β-gallium oxide, F_O–V_Ga pair, charge +1, spin 3/2, on the Ga site with 4 O at a mean 1.84 Å and the O site with 3 Ga at a mean 1.91 Å, about Cs symmetry, nucleus: Ga with 6 O at 1.93 to 2.07 Å, 1.99 Å from the atom with the most spin, mean of 2 alike; DFT-HSE06 (remark: the ground state is unsure; the isotropic part lacks core polarization); principal ⁶⁹Ga hyperfine value (smallest in size) -23.1 MHz; principal ⁶⁹Ga hyperfine value (middle in size) -23.3 MHz; principal ⁶⁹Ga hyperfine value (largest in size) -23.9 MHz
hexagonal gallium nitride, B_Ga–N_i pair, charge 0, spin 1/2, about Cs symmetry, nucleus: Ga with 4 N at 1.91 to 1.95 Å, 3.64 Å from the atom with the most spin, mean of 2 alike; DFT-HSE06 (remark: the isotropic part lacks core polarization); principal ⁶⁹Ga hyperfine value (smallest in size) 11.2 MHz; principal ⁶⁹Ga hyperfine value (middle in size) 11.3 MHz; principal ⁶⁹Ga hyperfine value (largest in size) 14.5 MHz
zinc-blende gallium phosphide, V_Ga–V_P pair, charge -1, spin 1/2, about Cs symmetry, nucleus: Ga with 4 P at 2.36 to 2.38 Å, 3.75 Å from the atom with the most spin, mean of 2 alike; DFT-HSE06 (remark: this charge is never the stable one; the isotropic part lacks core polarization); principal ⁶⁹Ga hyperfine value (smallest in size) 41.3 MHz; principal ⁶⁹Ga hyperfine value (middle in size) 42.3 MHz; principal ⁶⁹Ga hyperfine value (largest in size) 50.1 MHz
InGaZnO4 (P2/m), interstitial O, Ga and Zn ordered in rows, charge -1, spin 1/2, about Cs symmetry, nucleus: Ga with 5 O at 1.90 to 1.94 Å, 1.92 Å from the atom with the most spin; DFT-HSE06 (remark: this charge is never the stable one; the state is in doubt; the isotropic part lacks core polarization); principal ⁶⁹Ga hyperfine value (smallest in size) -46.6 MHz; principal ⁶⁹Ga hyperfine value (middle in size) -49.9 MHz; principal ⁶⁹Ga hyperfine value (largest in size) -51.1 MHz
zinc-blende gallium arsenide, N_As–V_As pair, charge 0, spin 1/2, about C1 symmetry, nucleus: Ga with 4 As at 2.45 to 2.46 Å, 4.09 Å from the atom with the most spin; DFT-HSE06 (remark: this charge is never the stable one; the isotropic part lacks core polarization); principal ⁶⁹Ga hyperfine value (smallest in size) 81.9 MHz; principal ⁶⁹Ga hyperfine value (middle in size) 83.6 MHz; principal ⁶⁹Ga hyperfine value (largest in size) 97.8 MHz